Ag2B2SSe3 (P1), P1 order with 42% unlike pairs / DFT (PBEsol) / formation energy -0.12 eV atom⁻¹
LaB2C (R-3m) / r2SCAN meta-GGA / V/N 13.0 Å^3/atom
Pt2S2SeTe (P1), P1 order with 50% unlike pairs / DFT-LDA (remark: doubtful: it includes the strain energy of another functional's geometry) / E_rel (reference: Cm ordering, 46% unlike pairs) 9.456 meV per atom
Ru2PtNiAl4 (P4mm) / HSE06 hybrid DFT / bulk modulus K 202 GPa
Pb3Se2Te (P31m) / r2SCAN meta-GGA / V/N 38.9 Å^3/atom
InAuAs2 (C2/m), +1.6% biaxial strain in the (001) plane / PET-OMat-S (machine-learned potential) / strain energy E_s 3.344 meV per atom / average in-plane normal stress (+ tensile, − compressive) 1.383 GPa
Mg3CdSn2Se6 (P4mm) / rev-vdW-DF2 / V/N 27.4 Å^3/atom
L10 AuCu, -4.5% biaxial strain in the (100) plane, other dimensions held / optB88-vdW / electronic density of states near the Fermi level (within about 0.2 eV) 0.280 states/eV per atom / average Fermi velocity 11.30 10⁵ m/s / strain energy E_s 67.88 meV per atom / average in-plane normal stress (+ tensile, − compressive) -17.68 GPa